Computed values

Compound & Space group & Method & Reciprocal of the direction-averaged inverse hole effective mass [mₑ] \\
\hline
S & P3$_{2}$21 & SCAN & 0.799 \\